Simulation summary

Formula  Symmetry  Case  Theory  Remark  Result
SrLaAgSe3  P21/m  (100) slab, 15.3 Å film  DFT-HSE06  -  calculated band gap 2.04 eV
Li2ScMnSe4  P2/m  arsenic-for-selenium substitution (next to 3 Li, 2 Mn and 1 Sc), 1 in 16  DFT-PBEsol  -  lattice constant a 6.419 Å; lattice constant b 3.733 Å; lattice constant c 6.648 Å; mean distance from the doped site to its 6 nearest neighbours 2.668 Å; change in volume per atom -0.354 %
HfTiNb2Ge2  I4mm  -  PET-OMat-S (machine-learned potential)  -  formation energy -0.55 eV/atom
B3AlNAsP2  Pm  -  MACE-MPA-0 (machine-learned potential)  -  shear modulus (Hill average) 68.13 GPa; Young's modulus (Hill average) 173.1 GPa; highest zone-centre vibration of the computed cell 561.7 cm⁻¹; energy of mixing from B3AlNP3 and B3AlNAs3 in the Amm2 structure 11.56 meV/atom; Poisson's ratio (Hill average) 0.270; longitudinal speed of sound in a polycrystal 7.813 km/s
SrCuGe  I41md  -  DFT-r2SCAN  -  volume 22.9 Å³/atom
CoTeS  -  selenium-for-sulfur substitution in a sheet, 1 in 12  DFT-HSE06  -  substitution energy -0.03 eV
Ba3Y4O9  R3  lanthanum-for-barium substitution (site 3 of 3), 16.7% La  DFT-PBEsol  -  net spin moment of the cell 1 μB; largest spin moment on one atom 0.073 μB
AlSCl  P21/m  silicon-for-aluminum substitution, 1 in 8  r²SCAN+D3(BJ)  -  lattice constant a 5.309 Å; lattice constant b 3.729 Å; lattice constant c 7.375 Å; mean distance from the doped site to its 4 nearest neighbours 2.264 Å; change in volume per atom 0.804 %
BaCuSn  P-6m2  neutral barium monovacancy, 24-atom cell, from the pure elements  BEEF-vdW  doubtful: it includes the strain energy of another functional's geometry  formation energy 3.06 eV
MoPt2Se4STe  P1  -  DFT-HSE06  doubtful: it includes the strain energy of another functional's geometry  energy of mixing from MoPt2Se5Te and MoPt2S5Te in the Cm structure 1.176 meV/atom
NiRh2S4  I41/amd  As substituting for S, 1 in 16  DFT-r2SCAN  -  substitution energy 0.68 eV
HfTi5C2N4  Pmm2  Zr substituting for Ti (site 5 of 5), 1 in 20  DFT-PBEsol  -  density of states within about 0.4 eV of the Fermi level 0.340 states/eV per atom
NbRuNiAl  I-4m2  iridium-for-ruthenium substitution, 1 in 8  DFT (LDA)  doubtful: it includes the strain energy of another functional's geometry  substitution energy -0.48 eV
NaLi3H4Se4  P2  -  DFT-r2SCAN  -  bulk modulus 17 GPa
FeZn2Al6  P-62m  neutral zinc monovacancy, 27-atom cell, from the pure elements  DFT-r2SCAN  -  formation energy 1.11 eV
Fe3Co2Ni  P3m1  (11-20) slab, 7.3 Å film  DFT-PBEsol  not the ground state  mean distance to the nearest neighbour 2.368 Å; distance between the film's outermost nuclei 6.494 Å; shortest distance between two atoms 2.326 Å
TaMoCo5Al  Amm2  -  SevenNet-l3i5 (machine-learned potential)  -  volume 12.3 Å³/atom
LiCu2Si  Fm-3m  (110) slab, 8.0 Å film  WC  doubtful: it includes the strain energy of another functional's geometry  surface energy 1.15 J/m2
KNa2ScBr6  R3  neutral sodium monovacancy (site 2 of 2), 40-atom cell  DFT-r2SCAN  -  net spin moment of the cell 1 μB; largest spin moment on one atom 0.110 μB
Ti4SnBiN2  P-6m2  neutral bismuth monovacancy, 32-atom cell, from the pure elements  DFT-r2SCAN  doubtful  formation energy 0.48 eV
La6Rh2CoAu  R3  neutral lanthanum monovacancy (site 1 of 2), 30-atom cell  DFT-PBEsol  -  mean outward shift of the defect site's first shell of neighbours -0.918 Å; largest shift of a host atom 2.325 Å
Pb6Te3SeBr4  P1  -  rev-vdW-DF2  -  calculated band gap 1.10 eV
Ge2BiSb3Te8  Pm  free-standing 2D crystal, 1 layer  optB88-vdW  doubtful  electron affinity 4.83 eV
Ti4Co7Ge3Si3  R3m  -  r²SCAN+rVV10  -  density of states within about 0.4 eV of the Fermi level 0.721 states/eV per atom
PdAg  P-6m2  (11-20) surface, 5.6 Å film  DFT-PBEsol  -  density of states within about 0.2 eV of the Fermi level 0.720 states/eV per atom
Bi4Si3O12  I-43d  Re substituting for Si, 1 in 6  DFT-r2SCAN  -  net spin moment of the cell 0.999 μB; largest spin moment on one atom 0.780 μB
In2GeSTe2  P3m1  neutral tellurium monovacancy (next to 6 In), 24-atom cell  DFT (LDA)  -  density of states within about 0.4 eV of the Fermi level 0.330 states/eV per atom
FeCo4  I4/m  (110) surface, 13.2 Å film  DFT-HSE06  -  work function 3.87 eV
NiPt5Al2  I4/mmm  -  DFT-PBEsol  -  volume 14.0 Å³/atom
barium tungsten oxide  P21/m  (001) slab, 7.3 Å film  DFT-r2SCAN  -  surface energy 0.39 J/m2
TiCo2Al  -  thin (100)-oriented layer, about 9 Å thick (on the ordered crystal's own axes)  vdW-DF-C09  doubtful: the cells may be in different spin or electronic states, so their differences needn't come from the stated change  density of states within about 0.2 eV of the Fermi level 0.986 states/eV per atom
Nb3WO6  P1  neutral oxygen monovacancy (site 1 of 2), 30-atom cell  DFT-HSE06  doubtful: the cells may differ in a second way, such as a distortion that only some of them made, so their differences needn't come from the stated change  density of states within about 0.4 eV of the Fermi level 0.254 states/eV per atom